Relaxed structures from a DFT study of Ni at the coincidence interface of Cu(111) with N-terminated wurtzite AlN(000-1)

They can include metastable forms and reference structures, such as a clean host or a free molecule. Learned potentials proposed many of the starting structures, and made any amorphous part.

A periodic cell (Al36Cu88N36Ni, net moment 0.9 μB), relaxed in r2SCAN with the first 31 atoms held:
161
Lattice="8.849 2.1896 0 -6.3207 6.5687 0 0 0 24.7168" pbc="T T T"
N 1.268 1.197 20.802
N 4.221 1.946 20.802
N 7.165 2.668 20.793
N -0.849 3.388 20.788
N 2.096 4.128 20.802
N 5.052 4.867 20.788
N -2.939 5.585 20.788
N -0.002 6.317 20.793
N 2.95 7.044 20.793
Al 0.83 2.898 21.421
Al 3.788 3.657 21.421
Al -4.21 4.382 21.43
Al 6.73 4.368 21.43
Al -1.256 5.09 21.43
Al 1.677 5.837 21.444
Al -3.354 7.285 21.421
Al -0.411 8.023 21.444
Al 2.526 8.738 21.444
Cu -1.247 3.169 23.728
Cu 5.062 5.321 23.728
Cu -2.551 5.35 23.728
Cu -0.003 0.985 23.821
Cu 6.315 3.136 23.768
Cu 0.018 5.347 23.768
Cu 2.548 5.335 23.821
Cu -5.069 5.356 23.768
Cu -1.281 7.52 23.821
Cu 1.264 7.533 23.75
Cu 2.514 0.971 23.884
Cu 3.793 3.137 23.884
Cu 1.278 3.162 23.884
Cu -3.84 4.579 1.119
Cu -1.305 4.593 1.121
Cu 6.287 4.581 1.122
Cu -0.048 2.401 1.169
Cu 2.49 2.395 1.215
Cu 5.031 2.386 1.19
Cu 7.544 2.387 1.162
Cu 1.226 4.601 1.189
Cu 3.761 4.587 1.178
Cu -5.111 6.767 1.18
Cu -2.568 6.764 1.172
Cu -0.032 6.776 1.166
Cu 2.483 6.778 1.164
Cu -1.351 1.639 3.212
Cu 1.179 1.636 3.232
Cu 3.72 1.633 3.238
Cu 6.248 1.635 3.235
Cu -2.607 3.829 3.189
Cu -0.086 3.83 3.215
Cu 2.451 3.833 3.241
Cu 4.982 3.832 3.226
Cu -3.869 6.012 3.212
Cu -1.337 6.013 3.215
Cu 1.189 6.021 3.235
Cu 3.718 6.023 3.218
Cu 2.448 8.205 3.228
Cu -0.125 0.886 5.284
Cu 2.408 0.882 5.282
Cu -1.383 3.077 5.279
Cu 1.147 3.075 5.284
Cu 3.683 3.069 5.292
Cu 6.207 3.075 5.295
Cu -2.642 5.264 5.274
Cu -0.11 5.266 5.283
Cu 2.422 5.263 5.292
Cu 4.948 5.263 5.285
Cu -1.376 7.453 5.293
Cu 1.152 7.455 5.296
Cu 3.677 7.453 5.284
Cu -0.149 2.315 7.341
Cu 2.373 2.316 7.343
Cu -3.948 4.505 7.33
Cu -1.413 4.523 7.331
Cu 1.109 4.5 7.344
Cu 3.655 4.487 7.348
Cu -5.224 6.691 7.333
Cu -2.691 6.712 7.338
Cu 2.365 6.677 7.346
Cu 4.916 2.324 7.37
Cu 7.437 2.31 7.363
Cu 6.188 4.505 7.359
Cu -0.156 6.703 7.352
Cu -1.408 1.519 9.446
Cu 1.096 1.533 9.415
Cu 3.619 1.616 9.424
Cu -0.225 3.731 9.406
Cu -2.721 3.798 9.382
Cu 2.333 3.76 9.414
Cu -3.996 5.934 9.384
Cu 1.014 5.907 9.428
Cu 3.604 5.91 9.381
Cu -1.5 5.982 9.397
Cu 2.356 8.056 9.418
Cu 6.151 1.573 9.452
Cu 4.942 3.794 9.466
Cu -0.095 0.616 11.436
Cu 2.443 0.733 11.404
Cu -1.719 2.928 11.384
Cu 0.988 2.975 11.417
Cu 3.632 3.201 11.427
Cu -4.077 4.462 11.354
Cu -0.537 5.101 11.428
Cu 2.299 5.294 11.408
Cu 1.022 7.31 11.477
Cu -1.455 7.431 11.454
Ni 6.154 2.94 11.588
N 5.947 1.509 13.229
N -2.082 2.176 13.216
N 1.744 5.889 13.236
N 0.047 0.041 13.31
N 3.814 3.658 13.313
N -4.152 4.398 13.266
N -1.181 5.125 13.286
N -3.309 7.311 13.28
N 0.889 2.938 13.356
Al 5.084 4.882 13.815
Al -2.883 5.602 13.82
Al 3.023 7.094 13.825
Al 1.325 1.237 13.886
Al 4.244 1.971 13.891
Al 7.232 2.7 13.909
Al -0.803 3.409 13.864
Al 2.138 4.169 13.88
Al 0.058 6.35 13.867
N 5.089 4.873 15.747
N 1.306 1.227 15.792
N 4.251 1.954 15.785
N 7.192 2.689 15.79
N -0.821 3.407 15.772
N 2.134 4.161 15.785
N -2.907 5.607 15.751
N 0.041 6.349 15.765
N 2.986 7.071 15.753
Al -4.177 4.39 16.348
Al 5.93 1.471 16.393
Al -2.089 2.204 16.382
Al 0.872 2.931 16.374
Al 3.823 3.666 16.37
Al -1.23 5.119 16.36
Al 1.726 5.863 16.379
Al -6.282 6.577 16.376
Al -3.334 7.298 16.381
N -2.096 2.191 18.282
N 0.859 2.92 18.284
N 3.808 3.653 18.281
N -4.194 4.384 18.265
N -1.24 5.11 18.27
N 1.705 5.846 18.282
N -6.304 6.571 18.282
N -3.348 7.299 18.288
N -0.404 8.029 18.289
Al 1.282 1.215 18.887
Al 4.232 1.95 18.891
Al 7.18 2.678 18.888
Al -0.83 3.405 18.879
Al 2.12 4.14 18.887
Al 5.068 4.873 18.88
Al -2.927 5.593 18.877
Al 0.018 6.325 18.888
Al 2.971 7.058 18.884

A periodic cell (Al36Cu87N36Ni, net moment 1 μB), relaxed in r2SCAN with the first 31 atoms held:
160
Lattice="8.849 2.1896 0 -6.3207 6.5687 0 0 0 24.7168" pbc="T T T"
N 1.268 1.197 20.802
N 4.221 1.946 20.802
N 7.165 2.668 20.793
N -0.849 3.388 20.788
N 2.096 4.128 20.802
N 5.052 4.867 20.788
N -2.939 5.585 20.788
N -0.002 6.317 20.793
N 2.95 7.044 20.793
Al 0.83 2.898 21.421
Al 3.788 3.657 21.421
Al -4.21 4.382 21.43
Al 6.73 4.368 21.43
Al -1.256 5.09 21.43
Al 1.677 5.837 21.444
Al -3.354 7.285 21.421
Al -0.411 8.023 21.444
Al 2.526 8.738 21.444
Cu -1.247 3.169 23.728
Cu 5.062 5.321 23.728
Cu -2.551 5.35 23.728
Cu -0.003 0.985 23.821
Cu 6.315 3.136 23.768
Cu 0.018 5.347 23.768
Cu 2.548 5.335 23.821
Cu -5.069 5.356 23.768
Cu -1.281 7.52 23.821
Cu 1.264 7.533 23.75
Cu 2.514 0.971 23.884
Cu 3.793 3.137 23.884
Cu 1.278 3.162 23.884
Cu -3.802 4.604 1.123
Cu -1.267 4.618 1.123
Cu 6.327 4.606 1.123
Cu -0.009 2.425 1.175
Cu 2.527 2.419 1.217
Cu 5.069 2.411 1.19
Cu 7.582 2.412 1.166
Cu 1.264 4.625 1.19
Cu 3.8 4.612 1.176
Cu -5.073 6.791 1.188
Cu -2.53 6.789 1.175
Cu 0.006 6.801 1.167
Cu 2.521 6.803 1.167
Cu -1.276 1.685 3.222
Cu 1.252 1.684 3.24
Cu 3.793 1.68 3.241
Cu 6.32 1.681 3.238
Cu -2.533 3.875 3.192
Cu -0.013 3.877 3.221
Cu 2.525 3.881 3.242
Cu 5.057 3.88 3.224
Cu -3.795 6.058 3.221
Cu -1.265 6.059 3.222
Cu 1.261 6.068 3.237
Cu 3.791 6.07 3.223
Cu 2.519 8.253 3.237
Cu -0.012 0.957 5.297
Cu 2.515 0.952 5.292
Cu -1.274 3.15 5.287
Cu 3.792 3.14 5.294
Cu 6.313 3.143 5.296
Cu 1.258 3.152 5.29
Cu -5.065 5.336 5.295
Cu -2.537 5.33 5.287
Cu -0.005 5.334 5.295
Cu 2.527 5.336 5.299
Cu 5.055 5.335 5.288
Cu -1.27 7.52 5.298
Cu 1.257 7.522 5.302
Cu 0.008 2.42 7.338
Cu 2.519 2.409 7.35
Cu 3.789 4.577 7.347
Cu -2.555 6.797 7.344
Cu 5.059 2.407 7.37
Cu 7.587 2.402 7.357
Cu -3.813 4.586 7.353
Cu -1.28 4.614 7.355
Cu 1.251 4.605 7.366
Cu 6.326 4.595 7.354
Cu -5.072 6.779 7.365
Cu -0.013 6.797 7.364
Cu 2.511 6.776 7.361
Cu 1.281 1.644 9.432
Cu -1.204 1.662 9.387
Cu 3.801 1.715 9.433
Cu -2.545 3.864 9.424
Cu -0.053 3.886 9.421
Cu 2.479 3.86 9.434
Cu 5.093 3.886 9.439
Cu -3.801 6.01 9.425
Cu 3.746 5.999 9.403
Cu -1.301 6.119 9.403
Cu 2.539 8.181 9.449
Cu 6.354 1.72 9.458
Cu 1.195 6.061 9.458
Cu 0.026 0.811 11.43
Cu 2.647 0.827 11.419
Cu -2.246 2.398 11.404
Cu 1.056 3.1 11.419
Cu 3.808 3.294 11.42
Cu -3.925 4.456 11.403
Ni -1.336 4.805 11.386
Cu 2.406 5.37 11.436
Cu -1.179 7.574 11.438
Cu 1.252 7.511 11.552
N 8.815 2.198 13.235
N 1.72 5.851 13.232
N -0.42 7.977 13.229
N 0.847 2.919 13.329
N 3.797 3.631 13.319
N -4.203 4.381 13.299
N 6.728 4.372 13.302
N -1.26 5.083 13.276
N -3.38 7.29 13.325
Al 7.127 2.667 13.832
Al 0.015 6.281 13.831
Al 2.971 7.075 13.834
Al 1.254 1.21 13.874
Al 4.217 1.927 13.873
Al -0.847 3.384 13.862
Al 2.115 4.133 13.875
Al 5.047 4.865 13.855
Al -2.937 5.589 13.856
N 1.257 1.204 15.782
N 4.219 1.932 15.781
N 7.152 2.659 15.753
N -0.845 3.392 15.779
N 2.108 4.133 15.782
N 5.05 4.86 15.776
N -2.941 5.588 15.776
N 0.009 6.307 15.751
N 2.95 7.059 15.754
Al 0.841 2.912 16.372
Al 3.795 3.639 16.372
Al 6.735 4.365 16.361
Al -1.259 5.096 16.366
Al 1.693 5.837 16.368
Al 4.635 6.566 16.36
Al -3.372 7.287 16.371
Al -0.419 8.007 16.367
Al 2.517 8.751 16.369
N 0.844 2.909 18.286
N 3.791 3.639 18.286
N 6.738 4.366 18.275
N -1.259 5.098 18.278
N 1.688 5.833 18.279
N 4.634 6.565 18.275
N -3.37 7.29 18.285
N -0.42 8.014 18.278
N 2.524 8.75 18.279
Al 1.263 1.204 18.883
Al 4.217 1.937 18.883
Al 7.16 2.666 18.881
Al -0.846 3.392 18.873
Al 2.105 4.129 18.883
Al 5.055 4.862 18.872
Al -2.945 5.585 18.873
Al 0.003 6.314 18.882
Al 2.951 7.049 18.881

A slab (Al36Cu88N36Ni, net moment 5.9 μB), relaxed in r2SCAN with the first 31 atoms held:
161
Lattice="8.849 2.1896 0 -6.3207 6.5687 0 0 0 35.87" pbc="T T F"
N 1.267 1.196 14.029
N 4.219 1.945 14.029
N 7.164 2.667 14.021
N -0.851 3.387 14.015
N 2.095 4.127 14.029
N 5.051 4.865 14.015
N -2.94 5.584 14.015
N -0.003 6.316 14.021
N 2.949 7.043 14.021
Al 0.829 2.896 14.648
Al 3.787 3.656 14.648
Al -3.355 7.284 14.648
Al -4.211 4.38 14.658
Al 6.729 4.367 14.658
Al -1.257 5.089 14.658
Al 1.676 5.836 14.672
Al -0.412 8.021 14.672
Al 2.525 8.737 14.672
Cu -0.004 0.984 17.049
Cu 6.314 3.134 16.995
Cu -1.249 3.168 16.955
Cu -2.552 5.348 16.955
Cu 0.017 5.346 16.995
Cu 2.546 5.334 17.049
Cu 5.061 5.319 16.955
Cu -5.071 5.355 16.995
Cu -1.282 7.519 17.049
Cu 1.263 7.531 16.978
Cu 2.513 0.97 17.111
Cu 3.792 3.136 17.111
Cu 1.276 3.161 17.111
Ni -2.52 3.88 5.361
N 5.873 1.456 6.495
N -2.149 2.278 6.485
N -4.137 4.347 6.473
N -1.352 5.036 6.485
N 0.82 2.915 6.564
N 8.834 2.186 6.673
N 1.669 5.83 6.672
N 3.775 3.648 6.771
N -3.391 7.289 6.771
Al 7.074 2.711 6.924
Al -0.1 6.324 6.924
Al 3.026 7.022 7.001
Al 1.227 1.285 7.095
Al 4.268 1.92 7.084
Al -0.798 3.382 7.129
Al 2.033 4.078 7.095
Al 5.057 4.869 7.187
Al -2.956 5.573 7.187
N 7.165 2.686 8.942
N -0.01 6.296 8.942
N 1.265 1.199 9.034
N 4.205 1.939 9.03
N 2.11 4.13 9.034
N 2.961 7.042 8.957
N -0.848 3.396 9.05
N 5.052 4.86 9.072
N -2.954 5.584 9.072
Al -0.405 8.012 9.52
Al 0.84 2.909 9.596
Al 3.784 3.635 9.62
Al 6.75 4.36 9.603
Al -1.251 5.099 9.603
Al 1.673 5.839 9.557
Al 4.622 6.563 9.628
Al -3.375 7.295 9.62
Al 2.512 8.745 9.557
N 0.844 2.906 11.522
N 3.788 3.639 11.533
N 6.739 4.362 11.52
N -1.259 5.1 11.52
N 1.684 5.835 11.493
N 4.627 6.564 11.529
N -3.371 7.291 11.533
N -0.417 8.015 11.479
N 2.522 8.744 11.493
Al 1.258 1.2 12.101
Al 4.225 1.935 12.1
Al 7.16 2.658 12.093
Al -0.845 3.392 12.094
Al 2.099 4.132 12.101
Al 5.054 4.857 12.099
Al -2.945 5.586 12.099
Al 0.002 6.321 12.093
Al 2.94 7.049 12.103
Cu -0.008 2.427 19.12
Cu 5.069 2.41 19.133
Cu 7.582 2.413 19.109
Cu -3.802 4.606 19.063
Cu -1.266 4.619 19.063
Cu 1.265 4.628 19.133
Cu 3.8 4.613 19.12
Cu 6.327 4.606 19.063
Cu -5.074 6.794 19.132
Cu -2.532 6.791 19.121
Cu 0.005 6.803 19.11
Cu 2.521 6.805 19.11
Cu 2.527 2.421 19.165
Cu -2.534 3.876 21.125
Cu -1.277 1.683 21.159
Cu 1.252 1.685 21.188
Cu 3.793 1.682 21.189
Cu 6.321 1.682 21.183
Cu -0.01 3.881 21.164
Cu 2.525 3.885 21.189
Cu 5.057 3.878 21.165
Cu -3.799 6.06 21.164
Cu -1.262 6.061 21.16
Cu 1.261 6.072 21.183
Cu 3.789 6.074 21.16
Cu 2.518 8.254 21.183
Cu -0.015 0.954 23.242
Cu 2.516 0.954 23.24
Cu -1.276 3.146 23.21
Cu 3.791 3.144 23.239
Cu 6.314 3.141 23.24
Cu 1.257 3.153 23.239
Cu -5.069 5.338 23.242
Cu -2.533 5.332 23.211
Cu -0.003 5.339 23.242
Cu 2.524 5.345 23.242
Cu 5.051 5.34 23.211
Cu -1.265 7.519 23.242
Cu 1.257 7.526 23.258
Cu -0.01 2.415 25.276
Cu 2.519 2.413 25.297
Cu 5.056 2.405 25.312
Cu 7.578 2.4 25.326
Cu -3.798 4.605 25.273
Cu -1.272 4.597 25.273
Cu 1.257 4.615 25.313
Cu 3.786 4.603 25.277
Cu 6.307 4.603 25.271
Cu -5.077 6.787 25.314
Cu -2.54 6.788 25.28
Cu -0.001 6.799 25.33
Cu 2.507 6.796 25.329
Cu -1.296 1.68 27.308
Cu 1.237 1.684 27.338
Cu 3.789 1.659 27.339
Cu -2.536 3.867 27.328
Cu -0.012 3.857 27.346
Cu 2.535 3.884 27.338
Cu 5.04 3.879 27.345
Cu -1.264 6.036 27.315
Cu 3.796 6.078 27.311
Cu -3.789 6.058 27.353
Cu 6.305 1.711 27.454
Cu 1.23 6.037 27.459
Cu 2.55 8.238 27.457
Cu 2.442 0.943 29.336
Cu -0.142 1.126 29.327
Cu 3.837 3.083 29.335
Cu 1.281 3.22 29.335
Cu -3.823 4.578 29.308
Cu -1.263 4.613 29.308
Cu 6.332 4.57 29.307
Cu 2.732 5.363 29.328
Cu -1.353 7.32 29.328
Cu 1.253 7.524 29.381

A slab (Al36Cu87N36Ni, net moment 5.9 μB), relaxed in r2SCAN with the first 31 atoms held:
160
Lattice="8.849 2.1896 0 -6.3207 6.5687 0 0 0 35.87" pbc="T T F"
N 1.267 1.196 14.029
N 4.219 1.945 14.029
N 7.164 2.667 14.021
N -0.851 3.387 14.015
N 2.095 4.127 14.029
N 5.051 4.865 14.015
N -2.94 5.584 14.015
N -0.003 6.316 14.021
N 2.949 7.043 14.021
Al 0.829 2.896 14.648
Al 3.787 3.656 14.648
Al -3.355 7.284 14.648
Al -4.211 4.38 14.658
Al 6.729 4.367 14.658
Al -1.257 5.089 14.658
Al 1.676 5.836 14.672
Al -0.412 8.021 14.672
Al 2.525 8.737 14.672
Cu -0.004 0.984 17.049
Cu 6.314 3.134 16.995
Cu -1.249 3.168 16.955
Cu -2.552 5.348 16.955
Cu 0.017 5.346 16.995
Cu 2.546 5.334 17.049
Cu 5.061 5.319 16.955
Cu -5.071 5.355 16.995
Cu -1.282 7.519 17.049
Cu 1.263 7.531 16.978
Cu 2.513 0.97 17.111
Cu 3.792 3.136 17.111
Cu 1.276 3.161 17.111
N 0.842 2.909 6.502
N 4.634 6.559 6.502
N -0.423 8.018 6.501
N 3.791 3.639 6.729
N 6.741 4.369 6.729
N -1.265 5.098 6.729
N 1.684 5.828 6.728
N -3.372 7.288 6.729
N 2.527 8.748 6.728
Al 1.244 1.284 7.069
Al 4.29 1.914 7.069
Al 7.104 2.61 7.066
Al -0.767 3.373 7.067
Al 2.048 4.07 7.069
Al 5.036 4.933 7.067
Al -3.008 5.53 7.067
Al -0.02 6.393 7.066
Al 3.025 7.023 7.066
N 1.265 1.201 9.017
N 4.208 1.938 9.017
N 7.166 2.669 9.015
N -0.848 3.396 9.016
N 2.109 4.128 9.017
N 5.055 4.851 9.016
N -2.947 5.59 9.016
N 0.001 6.31 9.015
N 2.943 7.047 9.015
Al 0.842 2.908 9.585
Al 3.79 3.639 9.596
Al 6.74 4.368 9.592
Al -1.264 5.098 9.592
Al 1.685 5.829 9.594
Al 4.634 6.56 9.58
Al -3.372 7.289 9.596
Al -0.423 8.018 9.583
Al 2.527 8.748 9.594
N 0.842 2.907 11.512
N 3.789 3.64 11.519
N 6.738 4.367 11.511
N -1.262 5.097 11.512
N 1.685 5.829 11.515
N 4.634 6.562 11.505
N -3.37 7.29 11.519
N -0.423 8.017 11.508
N 2.526 8.748 11.515
Al 1.263 1.203 12.104
Al 4.216 1.938 12.104
Al 7.161 2.665 12.099
Al -0.847 3.392 12.094
Al 2.102 4.127 12.104
Al 5.054 4.86 12.094
Al -2.947 5.584 12.094
Al 0 6.315 12.099
Al 2.949 7.046 12.099
Cu -0.01 2.425 19.121
Cu 5.067 2.409 19.133
Cu 7.58 2.411 19.109
Cu -3.804 4.604 19.063
Cu -1.268 4.618 19.063
Cu 1.263 4.626 19.132
Cu 3.798 4.612 19.121
Cu 6.325 4.604 19.063
Cu -5.076 6.792 19.132
Cu -2.534 6.79 19.121
Cu 0.004 6.801 19.11
Cu 2.519 6.804 19.11
Cu 2.525 2.42 19.163
Cu -2.536 3.874 21.126
Cu -1.279 1.681 21.16
Cu 1.251 1.682 21.187
Cu 3.791 1.681 21.189
Cu 6.317 1.68 21.183
Cu -0.013 3.879 21.163
Cu 2.521 3.882 21.188
Cu 5.055 3.877 21.164
Cu -3.801 6.057 21.164
Cu -1.265 6.059 21.161
Cu 1.258 6.07 21.183
Cu 3.786 6.072 21.161
Cu 2.515 8.252 21.183
Cu 2.514 0.949 23.239
Cu -0.016 0.952 23.242
Cu -1.279 3.143 23.211
Cu 1.252 3.15 23.237
Cu 3.788 3.142 23.236
Cu 6.31 3.142 23.242
Cu -5.069 5.334 23.245
Cu -2.536 5.33 23.214
Cu -0.009 5.335 23.244
Cu 2.519 5.34 23.241
Cu 5.047 5.338 23.212
Cu -1.271 7.518 23.243
Cu 1.253 7.522 23.252
Cu -0.011 2.413 25.276
Cu 2.515 2.409 25.292
Cu 5.052 2.406 25.313
Cu 7.576 2.398 25.315
Cu -3.795 4.599 25.284
Cu -1.282 4.588 25.282
Cu 1.248 4.608 25.314
Cu 3.783 4.596 25.275
Cu 6.303 4.608 25.278
Cu -5.075 6.779 25.318
Cu -2.548 6.784 25.283
Cu -0.009 6.796 25.32
Cu 2.503 6.789 25.317
Cu -1.289 1.68 27.293
Cu 1.238 1.677 27.333
Cu 3.787 1.663 27.335
Ni -2.54 3.862 27.333
Cu 2.525 3.88 27.333
Cu -1.276 6.038 27.304
Cu 3.788 6.066 27.295
Cu 6.306 1.714 27.435
Cu -0.037 3.856 27.364
Cu 5.05 3.895 27.359
Cu -3.783 6.033 27.383
Cu 1.218 6.038 27.44
Cu 2.548 8.229 27.437
Cu 2.457 0.961 29.335
Cu -0.124 1.093 29.314
Cu 3.824 3.098 29.333
Cu 1.279 3.203 29.333
Cu -3.858 4.458 29.297
Cu 6.42 4.574 29.294
Cu -1.336 4.673 29.296
Cu 2.687 5.361 29.315
Cu -1.338 7.352 29.315
Cu 1.249 7.525 29.367

A slab (Al36Cu87N36Ni, net moment 5.9 μB), relaxed in r2SCAN with the first 31 atoms held:
160
Lattice="8.849 2.1896 0 -6.3207 6.5687 0 0 0 35.87" pbc="T T F"
N 1.267 1.196 14.029
N 4.219 1.945 14.029
N 7.164 2.667 14.021
N -0.851 3.387 14.015
N 2.095 4.127 14.029
N 5.051 4.865 14.015
N -2.94 5.584 14.015
N -0.003 6.316 14.021
N 2.949 7.043 14.021
Al 0.829 2.896 14.648
Al 3.787 3.656 14.648
Al -3.355 7.284 14.648
Al -4.211 4.38 14.658
Al 6.729 4.367 14.658
Al -1.257 5.089 14.658
Al 1.676 5.836 14.672
Al -0.412 8.021 14.672
Al 2.525 8.737 14.672
Cu -0.004 0.984 17.049
Cu 6.314 3.134 16.995
Cu -1.249 3.168 16.955
Cu -2.552 5.348 16.955
Cu 0.017 5.346 16.995
Cu 2.546 5.334 17.049
Cu 5.061 5.319 16.955
Cu -5.071 5.355 16.995
Cu -1.282 7.519 17.049
Cu 1.263 7.531 16.978
Cu 2.513 0.97 17.111
Cu 3.792 3.136 17.111
Cu 1.276 3.161 17.111
N 0.842 2.909 6.502
N 4.634 6.559 6.502
N -0.423 8.018 6.501
N 3.791 3.639 6.729
N 6.741 4.369 6.729
N -1.265 5.098 6.729
N 1.685 5.828 6.728
N -3.372 7.288 6.729
N 2.527 8.748 6.728
Al 1.244 1.284 7.069
Al 4.29 1.914 7.068
Al 7.104 2.61 7.066
Al -0.767 3.373 7.067
Al 2.048 4.07 7.069
Al 5.036 4.933 7.067
Al -3.008 5.53 7.067
Al -0.02 6.393 7.066
Al 3.026 7.023 7.066
N 1.265 1.201 9.017
N 4.208 1.938 9.017
N 7.166 2.669 9.015
N -0.848 3.396 9.016
N 2.109 4.129 9.017
N 5.055 4.851 9.016
N -2.946 5.59 9.016
N 0.001 6.31 9.015
N 2.943 7.047 9.014
Al 0.842 2.908 9.585
Al 3.79 3.639 9.596
Al 6.74 4.368 9.592
Al -1.264 5.098 9.592
Al 1.685 5.829 9.595
Al 4.634 6.56 9.579
Al -3.372 7.289 9.596
Al -0.423 8.018 9.582
Al 2.527 8.748 9.594
N 0.842 2.907 11.512
N 3.789 3.64 11.519
N 6.738 4.367 11.512
N -1.262 5.097 11.512
N 1.685 5.829 11.515
N 4.634 6.562 11.505
N -3.37 7.29 11.519
N -0.423 8.017 11.508
N 2.526 8.749 11.515
Al 1.263 1.203 12.104
Al 4.216 1.938 12.104
Al 7.161 2.665 12.099
Al -0.847 3.392 12.094
Al 2.102 4.127 12.104
Al 5.054 4.86 12.094
Al -2.947 5.584 12.094
Al 0 6.315 12.099
Al 2.95 7.046 12.099
Cu -0.01 2.426 19.119
Cu 5.067 2.409 19.134
Cu 7.581 2.413 19.109
Cu -3.804 4.606 19.063
Cu -1.268 4.619 19.064
Cu 1.264 4.627 19.132
Cu 3.799 4.612 19.121
Cu 6.325 4.605 19.063
Cu -5.076 6.793 19.132
Cu -2.534 6.791 19.121
Cu 0.004 6.803 19.11
Cu 2.52 6.804 19.109
Cu 2.525 2.421 19.165
Cu -2.537 3.876 21.126
Cu -1.279 1.683 21.16
Cu 1.25 1.684 21.187
Cu 3.79 1.682 21.19
Cu 6.318 1.681 21.183
Cu -0.012 3.88 21.162
Cu 2.523 3.884 21.189
Cu 5.055 3.878 21.166
Cu -3.801 6.06 21.166
Cu -1.265 6.061 21.159
Cu 1.259 6.072 21.182
Cu 3.787 6.074 21.161
Cu 2.516 8.253 21.182
Cu -0.017 0.953 23.241
Cu 2.513 0.953 23.241
Cu -1.279 3.146 23.21
Cu 3.788 3.144 23.24
Cu 6.311 3.141 23.241
Cu 1.254 3.153 23.237
Cu -5.073 5.337 23.246
Cu -2.538 5.333 23.212
Cu -0.007 5.338 23.236
Cu 2.523 5.344 23.241
Cu 5.047 5.34 23.214
Cu -1.268 7.519 23.244
Cu 1.256 7.524 23.255
Cu -0.014 2.414 25.273
Cu 2.513 2.412 25.296
Cu 5.052 2.408 25.314
Cu 7.576 2.399 25.319
Cu -3.802 4.604 25.279
Cu -1.276 4.599 25.267
Cu 1.254 4.617 25.306
Cu 3.785 4.6 25.282
Cu 6.303 4.603 25.275
Cu -5.079 6.783 25.316
Cu -2.543 6.788 25.283
Cu 0.001 6.797 25.324
Cu 2.5 6.79 25.336
Cu -1.292 1.677 27.301
Cu 1.228 1.679 27.335
Cu 3.781 1.669 27.338
Cu -2.531 3.872 27.326
Cu -0.009 3.874 27.33
Cu 2.52 3.89 27.332
Cu -1.25 6.048 27.308
Cu 3.786 6.074 27.319
Cu 6.305 1.703 27.436
Cu 5.041 3.883 27.366
Ni 1.235 6.037 27.421
Cu -3.787 6.057 27.363
Cu 2.539 8.222 27.45
Cu 2.429 0.953 29.336
Cu -0.151 1.09 29.321
Cu 3.799 3.096 29.334
Cu 1.239 3.212 29.33
Cu -3.809 4.555 29.307
Cu -1.24 4.643 29.299
Cu 6.387 4.586 29.308
Cu 2.655 5.364 29.307
Cu -1.374 7.334 29.321
Cu 1.214 7.471 29.354
